Calculated properties

Within r²SCAN, a-ZrO2 with a largely disordered Sc3W overlayer (remark: a learned potential made the glass) is found to have a Φm of the separated electrode of 3.361 eV and an unrelaxed work of separation of 5.412 J m⁻².
Within r²SCAN, a-ZrO2 with a crystalline ScVN2 overlayer, interfacial oxygen 7 nm⁻² (remark: a learned potential made the glass) is found to have a Φm of the separated electrode of 5.105 eV.
a-HfO2 with a crystalline NbAlN2 overlayer, interfacial oxygen 7 nm⁻² was studied in r²SCAN (remark: a learned potential made the glass), where its Φm of the separated electrode equals 6.011 eV.
a-HfO2 with a Zr3Mg overlayer was studied in r²SCAN (remark: a learned potential made the glass), where its Φm of the separated electrode equals 3.457 eV and its unrelaxed work of separation equals 2.694 J m⁻².
a-HfO2 with a Zr3La overlayer was studied in r²SCAN (remark: a learned potential made the glass), where its Φm of the separated electrode equals 2.794 eV and its unrelaxed work of separation equals 3.034 J m⁻².
Within r²SCAN, a-HfO2 with a TaW overlayer (remark: a learned potential made the glass) is found to have a Φm of the separated electrode of 4.076 eV and an unrelaxed work of separation of 3.502 J m⁻².
Within r²SCAN, a-ZrO2 with a largely disordered Zr3Y overlayer, interfacial oxygen 2 nm⁻² (remark: a learned potential made the glass) is found to have a Φm of the separated electrode of 3.308 eV and an unrelaxed work of separation of 4.292 J m⁻².
a-Al2O3 with a BaTa overlayer was studied in r²SCAN (remark: a learned potential made the glass), where its Φm of the separated electrode equals 2.319 eV and its unrelaxed work of separation equals 2.155 J m⁻².
a-Al2O3 with a crystalline Hf3ScN4 overlayer, interfacial oxygen 7 nm⁻² was studied in r²SCAN (remark: a learned potential made the glass), where its Φm of the separated electrode equals 4.909 eV.
largely disordered Tl3Cr on amorphous Al2O3 with 4.5 O/nm² between them was studied in r²SCAN (remark: a learned potential made the glass), where its Φm of the separated electrode equals 4.257 eV.
a-ZrO2 with a LuSi3 overlayer was studied in r²SCAN (remark: a learned potential made the glass), where its Φm of the separated electrode equals 3.643 eV and its unrelaxed work of separation equals 2.257 J m⁻².
Within r²SCAN, Mo3Ir on amorphous Al2O3 (remark: a learned potential made the glass) is found to have a Φm of the separated electrode of 4.070 eV and an unrelaxed work of separation of 2.336 J m⁻².